{"compound": "NbPd2Te3", "space_group": "P21/m", "method": "r2SCAN+rVV10", "free-carrier plasma energy without interband screening [eV]": 2.36, "minimum unscreened plasma energy over polarizations [eV]": 1.10, "ħω of the lowest plasmon [eV]": 16.74, "α_s (opaque sample) [%]": 55, "luminous transmittance of a 10 nm thick film [%]": 28, "bandwidth of hyperbolic dispersion [eV]": 0.00}
{"compound": "Sr2Au2Ga", "space_group": "C2/m", "method": "r2SCAN", "free-carrier plasma energy without interband screening [eV]": 2.97, "minimum unscreened plasma energy over polarizations [eV]": 2.26, "ħω of the lowest plasmon [eV]": 8.56, "localised surface plasmon Q factor (−ε_1/ε_2) for 633 nm light": 0.40, "α_s (opaque sample) [%]": 41, "luminous transmittance of a 10 nm thick film [%]": 37}
{"compound": "Sc2ZrC2", "space_group": "R-3m", "method": "r2SCAN", "free-carrier plasma energy without interband screening [eV]": 3.35, "minimum unscreened plasma energy over polarizations [eV]": 1.27, "ħω of the lowest plasmon [eV]": 8.55, "α_s (opaque sample) [%]": 57, "luminous transmittance of a 10 nm thick film [%]": 41, "bandwidth of hyperbolic dispersion [eV]": 0.26}
{"compound": "Hf3SiN", "space_group": "Cmcm", "method": "r2SCAN", "free-carrier plasma energy without interband screening [eV]": 3.57, "minimum unscreened plasma energy over polarizations [eV]": 2.58, "ħω of the lowest plasmon [eV]": 19.24, "α_s (opaque sample) [%]": 46, "luminous transmittance of a 10 nm thick film [%]": 29, "bandwidth of hyperbolic dispersion [eV]": 0.00}
{"compound": "SrNiZnGa", "space_group": "R3m", "method": "r2SCAN", "free-carrier plasma energy without interband screening [eV]": 5.03, "minimum unscreened plasma energy over polarizations [eV]": 2.63, "ħω of the lowest plasmon [eV]": 11.71, "localised surface plasmon Q factor (−ε_1/ε_2) for 633 nm light": 0.45, "α_s (opaque sample) [%]": 40, "luminous transmittance of a 10 nm thick film [%]": 44}
{"compound": "Y6As5F", "space_group": "C2/m", "method": "r2SCAN", "free-carrier plasma energy without interband screening [eV]": 3.41, "ħω of the lowest plasmon [eV]": 16.01, "α_s (opaque sample) [%]": 64, "luminous transmittance of a 10 nm thick film [%]": 49, "bandwidth of hyperbolic dispersion [eV]": 0.00, "absorptive part ε_2 of the interband dielectric function averaged from 800 to 2500 nm": 5.4}
{"compound": "Rh5Sn", "space_group": "C2/m", "method": "r2SCAN", "free-carrier plasma energy without interband screening [eV]": 4.19, "minimum unscreened plasma energy over polarizations [eV]": 3.47, "ħω of the lowest plasmon [eV]": 21.36, "localised surface plasmon Q factor (−ε_1/ε_2) for 633 nm light": 0.71, "α_s (opaque sample) [%]": 26, "luminous transmittance of a 10 nm thick film [%]": 16}
{"compound": "Sc2V2C3", "space_group": "C2/m", "method": "r2SCAN", "free-carrier plasma energy without interband screening [eV]": 3.15, "minimum unscreened plasma energy over polarizations [eV]": 2.20, "ħω of the lowest plasmon [eV]": 12.37, "α_s (opaque sample) [%]": 51, "luminous transmittance of a 10 nm thick film [%]": 32, "bandwidth of hyperbolic dispersion [eV]": 0.00}
{"compound": "YScRh2Ga4", "space_group": "Amm2", "method": "r2SCAN", "free-carrier plasma energy without interband screening [eV]": 4.72, "minimum unscreened plasma energy over polarizations [eV]": 4.33, "ħω of the lowest plasmon [eV]": 14.60, "localised surface plasmon Q factor (−ε_1/ε_2) for 633 nm light": 0.21, "α_s (opaque sample) [%]": 42, "luminous transmittance of a 10 nm thick film [%]": 32}
{"compound": "Pt2AsTe", "space_group": "R3m", "method": "r2SCAN+rVV10", "free-carrier plasma energy without interband screening [eV]": 5.99, "minimum unscreened plasma energy over polarizations [eV]": 4.38, "ħω of the lowest plasmon [eV]": 16.01, "localised surface plasmon Q factor (−ε_1/ε_2) for 633 nm light": 0.64, "α_s (opaque sample) [%]": 33, "luminous transmittance of a 10 nm thick film [%]": 25}
{"compound": "MgPd15Bi4", "space_group": "P4/mmm", "method": "r2SCAN", "free-carrier plasma energy without interband screening [eV]": 2.79, "minimum unscreened plasma energy over polarizations [eV]": 2.06, "localised surface plasmon Q factor (−ε_1/ε_2) for 633 nm light": 0.15, "α_s (opaque sample) [%]": 37, "luminous transmittance of a 10 nm thick film [%]": 14, "bandwidth of hyperbolic dispersion [eV]": 0.00}
{"compound": "BaPd2Zn3", "space_group": "Cmcm", "method": "r2SCAN", "free-carrier plasma energy without interband screening [eV]": 3.51, "minimum unscreened plasma energy over polarizations [eV]": 3.03, "ħω of the lowest plasmon [eV]": 10.03, "localised surface plasmon Q factor (−ε_1/ε_2) for 633 nm light": 0.47, "α_s (opaque sample) [%]": 36, "luminous transmittance of a 10 nm thick film [%]": 31}
{"compound": "YPd4GaAl2", "space_group": "R-3m", "method": "r2SCAN", "free-carrier plasma energy without interband screening [eV]": 5.40, "minimum unscreened plasma energy over polarizations [eV]": 4.54, "ħω of the lowest plasmon [eV]": 13.30, "localised surface plasmon Q factor (−ε_1/ε_2) for 633 nm light": 1.2, "α_s (opaque sample) [%]": 30, "luminous transmittance of a 10 nm thick film [%]": 43}
{"compound": "Y2PtSb", "space_group": "Amm2", "method": "r2SCAN+rVV10", "free-carrier plasma energy without interband screening [eV]": 3.23, "minimum unscreened plasma energy over polarizations [eV]": 2.31, "ħω of the lowest plasmon [eV]": 13.71, "α_s (opaque sample) [%]": 54, "luminous transmittance of a 10 nm thick film [%]": 27, "bandwidth of hyperbolic dispersion [eV]": 0.07}
{"compound": "FeNi5Cu2", "space_group": "I4/mmm", "method": "r2SCAN", "free-carrier plasma energy without interband screening [eV]": 6.04, "ħω of the lowest plasmon [eV]": 11.20, "localised surface plasmon Q factor (−ε_1/ε_2) for 633 nm light": 0.61, "α_s (opaque sample) [%]": 30, "luminous transmittance of a 10 nm thick film [%]": 20, "bandwidth of hyperbolic dispersion [eV]": 0.00}
{"compound": "TiCr2B4", "space_group": "Immm", "method": "r2SCAN", "free-carrier plasma energy without interband screening [eV]": 2.90, "ħω of the lowest plasmon [eV]": 10.19, "localised surface plasmon Q factor (−ε_1/ε_2) for 633 nm light": 0.03, "α_s (opaque sample) [%]": 43, "luminous transmittance of a 10 nm thick film [%]": 26, "absorptive part ε_2 of the interband dielectric function averaged from 800 to 2500 nm": 42}
{"compound": "MoSi2-type Ti2Pd", "space_group": "I4/mmm", "method": "r2SCAN", "free-carrier plasma energy without interband screening [eV]": 4.59, "minimum unscreened plasma energy over polarizations [eV]": 3.98, "ħω of the lowest plasmon [eV]": 11.07, "localised surface plasmon Q factor (−ε_1/ε_2) for 633 nm light": 0.20, "α_s (opaque sample) [%]": 39, "luminous transmittance of a 10 nm thick film [%]": 19}
{"compound": "YAu2Sn", "space_group": "P63/mmc", "method": "r2SCAN", "free-carrier plasma energy without interband screening [eV]": 4.62, "minimum unscreened plasma energy over polarizations [eV]": 3.52, "ħω of the lowest plasmon [eV]": 12.25, "α_s (opaque sample) [%]": 41, "luminous transmittance of a 10 nm thick film [%]": 25, "bandwidth of hyperbolic dispersion [eV]": 0.00}
{"compound": "Ta5AlB2", "space_group": "I4/mcm", "method": "r2SCAN", "free-carrier plasma energy without interband screening [eV]": 3.05, "minimum unscreened plasma energy over polarizations [eV]": 2.79, "ħω of the lowest plasmon [eV]": 21.63, "α_s (opaque sample) [%]": 47, "luminous transmittance of a 10 nm thick film [%]": 25, "bandwidth of hyperbolic dispersion [eV]": 0.00}
{"compound": "Zr2Ta3Fe", "space_group": "P63/mmc", "method": "r2SCAN", "free-carrier plasma energy without interband screening [eV]": 3.20, "minimum unscreened plasma energy over polarizations [eV]": 3.11, "ħω of the lowest plasmon [eV]": 9.36, "localised surface plasmon Q factor (−ε_1/ε_2) for 633 nm light": 0.13, "α_s (opaque sample) [%]": 38, "luminous transmittance of a 10 nm thick film [%]": 18}
{"compound": "MnNi5Te", "space_group": "P4/mmm", "method": "r2SCAN", "free-carrier plasma energy without interband screening [eV]": 3.57, "ħω of the lowest plasmon [eV]": 16.19, "localised surface plasmon Q factor (−ε_1/ε_2) for 633 nm light": 0.50, "α_s (opaque sample) [%]": 34, "luminous transmittance of a 10 nm thick film [%]": 22, "bandwidth of hyperbolic dispersion [eV]": 0.00}
{"compound": "WNiB2", "space_group": "Pnma", "method": "r2SCAN", "free-carrier plasma energy without interband screening [eV]": 3.38, "minimum unscreened plasma energy over polarizations [eV]": 3.08, "localised surface plasmon Q factor (−ε_1/ε_2) for 633 nm light": 0.02, "α_s (opaque sample) [%]": 44, "luminous transmittance of a 10 nm thick film [%]": 25, "bandwidth of hyperbolic dispersion [eV]": 0.00}
{"compound": "Ca4MgIn", "space_group": "C2/m", "method": "r2SCAN", "free-carrier plasma energy without interband screening [eV]": 3.96, "minimum unscreened plasma energy over polarizations [eV]": 2.84, "ħω of the lowest plasmon [eV]": 9.64, "localised surface plasmon Q factor (−ε_1/ε_2) for 633 nm light": 1.7, "α_s (opaque sample) [%]": 30, "luminous transmittance of a 10 nm thick film [%]": 54}
{"compound": "Pd2TiTe6", "space_group": "C2/m", "method": "r2SCAN+rVV10", "free-carrier plasma energy without interband screening [eV]": 2.55, "minimum unscreened plasma energy over polarizations [eV]": 2.14, "ħω of the lowest plasmon [eV]": 17.31, "α_s (opaque sample) [%]": 48, "luminous transmittance of a 10 nm thick film [%]": 25, "bandwidth of hyperbolic dispersion [eV]": 0.00}